Computed values

bare Cu(100) with adsorbed AlMe2Cl, adsorbed without dissociation, 0.99/nm² by rev-vdW-DF2 → shortest interfacial Cl-Cu bond, adsorbate Cl to substrate Cu 2.37 Å